VSbO4 [C2/c] was studied in hybrid DFT (HSE06), where its calculated bandgap energy equals 3.20 eV.

Within DFT (r2SCAN), Mg2As2O7 [P21/c] is found to have a calculated bandgap energy of 4.31 eV.

In2W3O12 [Pbcn] was studied in DFT (r2SCAN), where its calculated bandgap energy equals 5.07 eV.

Within DFT (r2SCAN), Y5ZrAl3Si6 [Cmmm] is found to have a calculated bandgap energy of 0.00 eV.

In the lab, BaTiO3 (tetragonal, P4mm) shows a band gap of 3.3 eV. Within hybrid DFT (HSE06), BaTiO3 [Amm2] is found to have a calculated bandgap energy of 3.75 eV.

Within hybrid DFT (HSE06), Sn3Nb4O16 [C2/m] is found to have a calculated bandgap energy of 4.28 eV.

Within DD-RSH-CAM with spin-orbit coupling, MgHgSi2P4 [I-4] is found to have a calculated bandgap energy of 2.22 eV.

Within HSEsol, BaBeS2 [I-42d] is found to have a calculated bandgap energy of 2.85 eV.

NiCuAl3 [P-3m1] was studied in DFT (r2SCAN), where its calculated bandgap energy equals 0.00 eV.

Zn5Sb2Te4 [P42/mnm] was studied in r2SCAN+rVV10, where its calculated bandgap energy equals 0.43 eV.

Within hybrid DFT (HSE06), Te7O6F30 [P-1] is found to have a calculated bandgap energy of 4.78 eV.

Within DFT (r2SCAN), Ni5Pd [Cmmm] is found to have a calculated bandgap energy of 0.00 eV.

SrReO4 [Cmcm] was studied in hybrid DFT (HSE06), where its calculated bandgap energy equals 0.00 eV.

Within DFT (r2SCAN), GdAg9Au17 [Cm] is found to have a calculated bandgap energy of 0.00 eV.

Within hybrid DFT (HSE06), Ag4Mg14InSbTe20 [I-4] is found to have a calculated bandgap energy of 0.65 eV.

Within DFT (r2SCAN), Ga2GeO5 [P-1] is found to have a calculated bandgap energy of 3.44 eV.

Within hybrid DFT (HSE06), Si3C2 [Pnna] is found to have a calculated bandgap energy of 1.78 eV.

Within hybrid DFT (HSE06), Zr7Ni8Sn4Sb4 [I-4m2] is found to have a calculated bandgap energy of 0.72 eV.

Experiment gives MnSi (P213) a band gap of 0 eV (a metal, no gap). MnSi [Pm-3m] (ISPIN = 1) was studied in DFT (r2SCAN), where its calculated bandgap energy equals 0.00 eV.

Within DFT (r2SCAN), Al3AsP2 [Cmc21] is found to have a calculated bandgap energy of 2.23 eV.

Experiment gives BeSe (F-43m) a band gap of 4.2 eV. B8 BeSe was studied in hybrid DFT (HSE06), where its calculated bandgap energy equals 1.04 eV.

Zr10Te11 [P3m1] (ISPIN = 1) was studied in DFT (r2SCAN), where its calculated bandgap energy equals 0.00 eV.

InAl3O6 [R3] was studied in hybrid DFT (HSE06), where its calculated bandgap energy equals 5.52 eV.

Within r2SCAN+rVV10, BiZn3O3F5 [P2/m] is found to have a calculated bandgap energy of 0.82 eV.